First-principles data

## BaNi₅Ga₃ in Cmcm, orthorhombic
r2SCAN results
5p orbital population per Ba atom (occupied states): 5.9
EF-referenced center of mass of the occupied Ba 5p partial DOS: -13.20 eV
3d orbital population per Ni atom (occupied states): 8.9
EF-referenced center of mass of the occupied Ni 3d partial DOS: -1.72 eV
4s orbital population per Ga atom (occupied states): 1.4
EF-referenced center of mass of the occupied Ga 4s partial DOS: -6.77 eV

## AcAg₂Zn₃ in P6/mmm, hexagonal
r2SCAN results
3d orbital population per Zn atom (occupied states): 10
EF-referenced center of mass of the occupied Zn 3d partial DOS: -7.38 eV

## τ-Ni₂₁Al₂B₆
r2SCAN results
3d orbital population per Ni atom (occupied states): 8.8
EF-referenced center of mass of the occupied Ni 3d partial DOS: -2.19 eV
3p orbital population per Al atom (occupied states): 2.5
EF-referenced center of mass of the occupied Al 3p partial DOS: -3.98 eV
2p orbital population per B atom (occupied states): 2.8
EF-referenced center of mass of the occupied B 2p partial DOS: -4.82 eV

## LaMg2PtGa in I4mm
r2SCAN results
5d orbital population per La atom (occupied states): 2.1
EF-referenced center of mass of the occupied La 5d partial DOS: -2.33 eV
4f orbital population per La atom (occupied states): 0.2
EF-referenced center of mass of the occupied La 4f partial DOS: -1.70 eV
5d orbital population per Pt atom (occupied states): 9.2
EF-referenced center of mass of the occupied Pt 5d partial DOS: -3.37 eV

## KHPO3F in P21
r2SCAN results
3p orbital population per K atom (occupied states): 6.0
occupied K 3p band centre relative to the VBM: -10.62 eV
1s orbital population per H atom (occupied states): 0.4
occupied H 1s band centre relative to the VBM: -7.68 eV
3p orbital population per P atom (occupied states): 1.1
occupied P 3p band centre relative to the VBM: -4.84 eV

## BaZnF₄ (barium zinc fluoride) in Cmc2₁, orthorhombic
r2SCAN results
5p orbital population per Ba atom (occupied states): 5.9
occupied Ba 5p band centre relative to the VBM: -9.38 eV
3d orbital population per Zn atom (occupied states): 10
occupied Zn 3d band centre relative to the VBM: -2.98 eV
2p orbital population per F atom (occupied states): 5.8
occupied F 2p band centre relative to the VBM: -2.31 eV

## Ti₂Pd₃In₂ in R3̄m, rhombohedral
r2SCAN results
5p orbital population per In atom (occupied states): 2.3
EF-referenced center of mass of the occupied In 5p partial DOS: -3.28 eV

## Li₂In(HPO₄)(PO₄) in P2₁, monoclinic
r2SCAN results
5s orbital population per In atom (occupied states): 0.5
occupied In 5s band centre relative to the VBM: -6.25 eV
5p orbital population per In atom (occupied states): 0.8
occupied In 5p band centre relative to the VBM: -4.66 eV
1s orbital population per H atom (occupied states): 0.4
occupied H 1s band centre relative to the VBM: -7.79 eV

## AgRuF5 in C2/c
r2SCAN results
4d orbital population per Ag atom (occupied states): 9.9
occupied Ag 4d band centre relative to the VBM: -1.00 eV
4d orbital population per Ru atom (occupied states): 5.6
occupied Ru 4d band centre relative to the VBM: -3.79 eV
2p orbital population per F atom (occupied states): 5.5
occupied F 2p band centre relative to the VBM: -4.87 eV

## Be₂PN₃ in Cmc2₁, orthorhombic
r2SCAN results
3p orbital population per P atom (occupied states): 1.3
occupied P 3p band centre relative to the VBM: -5.61 eV
2p orbital population per N atom (occupied states): 4.3
occupied N 2p band centre relative to the VBM: -3.20 eV

## La₂PdAu₃Ga₄ in P4̄m2, tetragonal
r2SCAN results
5d orbital population per La atom (occupied states): 2.1
EF-referenced center of mass of the occupied La 5d partial DOS: -2.50 eV
4f orbital population per La atom (occupied states): 0.2
EF-referenced center of mass of the occupied La 4f partial DOS: -1.95 eV
4d orbital population per Pd atom (occupied states): 9.3
EF-referenced center of mass of the occupied Pd 4d partial DOS: -3.17 eV

## La₅In₂Si in Pbam, orthorhombic
r2SCAN results
5d orbital population per La atom (occupied states): 2.2
EF-referenced center of mass of the occupied La 5d partial DOS: -1.49 eV
4f orbital population per La atom (occupied states): 0.1
EF-referenced center of mass of the occupied La 4f partial DOS: -0.96 eV
5s orbital population per In atom (occupied states): 1.2
EF-referenced center of mass of the occupied In 5s partial DOS: -5.19 eV

## AuBi₂Se in R3̄m, rhombohedral
r2SCAN+rVV10 results
4p orbital population per Se atom (occupied states): 4.4
EF-referenced center of mass of the occupied Se 4p partial DOS: -3.24 eV

## OsSb₂ (osmium diantimonide) in Pnnm, orthorhombic
r2SCAN results
5d orbital population per Os atom (occupied states): 7.3
occupied Os 5d band centre relative to the VBM: -2.28 eV
5s orbital population per Sb atom (occupied states): 1.6
occupied Sb 5s band centre relative to the VBM: -9.38 eV
5p orbital population per Sb atom (occupied states): 3.2
occupied Sb 5p band centre relative to the VBM: -3.30 eV

## CuAmW₂O₈ in P1̄, triclinic
r2SCAN results
5d orbital population per W atom (occupied states): 3.1
occupied W 5d band centre relative to the VBM: -6.32 eV
2p orbital population per O atom (occupied states): 4.8
occupied O 2p band centre relative to the VBM: -4.79 eV

## Ca₃Pt₂Si₄ in C2/m, monoclinic
r2SCAN results
5d orbital population per Pt atom (occupied states): 9.1
EF-referenced center of mass of the occupied Pt 5d partial DOS: -4.37 eV
3p orbital population per Si atom (occupied states): 3.3
EF-referenced center of mass of the occupied Si 3p partial DOS: -3.39 eV

## RbPdI₂Br₆ in P1, triclinic
r2SCAN+rVV10 results
4p orbital population per Br atom (occupied states): 5.3
occupied Br 4p band centre relative to the VBM: -2.39 eV

## ZrAuZn₂ in F4̄3m, cubic
r2SCAN results
4d orbital population per Zr atom (occupied states): 3.7
EF-referenced center of mass of the occupied Zr 4d partial DOS: -2.92 eV
5d orbital population per Au atom (occupied states): 9.6
EF-referenced center of mass of the occupied Au 5d partial DOS: -5.80 eV
3d orbital population per Zn atom (occupied states): 10
EF-referenced center of mass of the occupied Zn 3d partial DOS: -7.97 eV

## BiNiIn2O6 in R3
r2SCAN+U results
6s orbital population per Bi atom (occupied states): 1.5
EF-referenced center of mass of the occupied Bi 6s partial DOS: -9.08 eV
6p orbital population per Bi atom (occupied states): 1.2
EF-referenced center of mass of the occupied Bi 6p partial DOS: -4.77 eV
3d orbital population per Ni atom (occupied states): 8.2
EF-referenced center of mass of the occupied Ni 3d partial DOS: -3.38 eV

## K₂CuFe(CN)₆ in C2/m, monoclinic
r2SCAN results
2p orbital population per C atom (occupied states): 2.5
occupied C 2p band centre relative to the VBM: -3.97 eV
2p orbital population per N atom (occupied states): 3.8
occupied N 2p band centre relative to the VBM: -3.77 eV

## Sr2Pd4InSb3 in P-4m2
r2SCAN results
5s orbital population per Sb atom (occupied states): 1.6
EF-referenced center of mass of the occupied Sb 5s partial DOS: -9.81 eV
5p orbital population per Sb atom (occupied states): 3.7
EF-referenced center of mass of the occupied Sb 5p partial DOS: -3.25 eV

## C₁₄H₉Cu₂N₅S₂ in P2₁, monoclinic
r2SCAN+rVV10 results
3d orbital population per Cu atom (occupied states): 9.7
occupied Cu 3d band centre relative to the VBM: -1.39 eV
2p orbital population per C atom (occupied states): 2.5
occupied C 2p band centre relative to the VBM: -6.10 eV
2p orbital population per N atom (occupied states): 3.5
occupied N 2p band centre relative to the VBM: -5.85 eV

## Tl₃MnPu₂Se₆ in C2/m, monoclinic
r2SCAN+rVV10 results
6s orbital population per Tl atom (occupied states): 1.9
EF-referenced center of mass of the occupied Tl 6s partial DOS: -4.87 eV
6p orbital population per Tl atom (occupied states): 1.0
3d orbital population per Mn atom (occupied states): 5.3
EF-referenced center of mass of the occupied Mn 3d partial DOS: -3.33 eV
6d orbital population per Pu atom (occupied states): 2.2

## B1 baria
r2SCAN results
5p orbital population per Ba atom (occupied states): 6.0
occupied Ba 5p band centre relative to the VBM: -11.08 eV
2p orbital population per O atom (occupied states): 5.5
occupied O 2p band centre relative to the VBM: -0.93 eV

## C₈H₁₂FeN₂O₄S in Pmc2₁, orthorhombic
r2SCAN+rVV10 results
2p orbital population per C atom (occupied states): 2.7
occupied C 2p band centre relative to the VBM: -6.37 eV
2p orbital population per O atom (occupied states): 4.7
occupied O 2p band centre relative to the VBM: -5.92 eV
3p orbital population per S atom (occupied states): 1.2
occupied S 3p band centre relative to the VBM: -9.29 eV

## Ti₅Ta₄W₂ in P1̄, triclinic
r2SCAN results
3d orbital population per Ti atom (occupied states): 2.9
EF-referenced center of mass of the occupied Ti 3d partial DOS: -1.20 eV
5d orbital population per Ta atom (occupied states): 4.1
EF-referenced center of mass of the occupied Ta 5d partial DOS: -1.86 eV
5d orbital population per W atom (occupied states): 5.1
EF-referenced center of mass of the occupied W 5d partial DOS: -2.01 eV

## Sr₃Zn₂In₂Ge₄ in P3̄m1, trigonal
r2SCAN results
3d orbital population per Zn atom (occupied states): 10
EF-referenced center of mass of the occupied Zn 3d partial DOS: -7.75 eV
5s orbital population per In atom (occupied states): 1.0
EF-referenced center of mass of the occupied In 5s partial DOS: -6.52 eV
5p orbital population per In atom (occupied states): 1.8
EF-referenced center of mass of the occupied In 5p partial DOS: -4.46 eV

## Ra₂EuTeO₆ in Fm3̄m, cubic
r2SCAN results
5d orbital population per Eu atom (occupied states): 1.0
EF-referenced center of mass of the occupied Eu 5d partial DOS: -5.77 eV
4f orbital population per Eu atom (occupied states): 6.7
EF-referenced center of mass of the occupied Eu 4f partial DOS: -0.18 eV
5s orbital population per Te atom (occupied states): 0.8
EF-referenced center of mass of the occupied Te 5s partial DOS: -12.36 eV

## Co₂AuS₄ in Fd3̄m, cubic
r2SCAN results
3d orbital population per Co atom (occupied states): 7.7
EF-referenced center of mass of the occupied Co 3d partial DOS: -1.88 eV
5d orbital population per Au atom (occupied states): 9.4
EF-referenced center of mass of the occupied Au 5d partial DOS: -4.33 eV
3p orbital population per S atom (occupied states): 4.5
EF-referenced center of mass of the occupied S 3p partial DOS: -4.19 eV

## K2TlUTe4 in P2/m
r2SCAN+rVV10 results
5f orbital population per U atom (occupied states): 2.9
EF-referenced center of mass of the occupied U 5f partial DOS: -0.83 eV
5s orbital population per Te atom (occupied states): 1.7
EF-referenced center of mass of the occupied Te 5s partial DOS: -10.34 eV
5p orbital population per Te atom (occupied states): 4.5
EF-referenced center of mass of the occupied Te 5p partial DOS: -1.82 eV

## Ag₂AuSiTe₄ in I4̄2m, tetragonal
r2SCAN+rVV10 results
4d orbital population per Ag atom (occupied states): 9.8
EF-referenced center of mass of the occupied Ag 4d partial DOS: -4.22 eV
5d orbital population per Au atom (occupied states): 9.7
EF-referenced center of mass of the occupied Au 5d partial DOS: -3.91 eV
3p orbital population per Si atom (occupied states): 2.5
5s orbital population per Te atom (occupied states): 1.8

## VMo14Cr in P4/mmm
r2SCAN results
3d orbital population per V atom (occupied states): 3.8
EF-referenced center of mass of the occupied V 3d partial DOS: -1.97 eV
4d orbital population per Mo atom (occupied states): 5.2
EF-referenced center of mass of the occupied Mo 4d partial DOS: -2.89 eV
3d orbital population per Cr atom (occupied states): 5.1
EF-referenced center of mass of the occupied Cr 3d partial DOS: -2.08 eV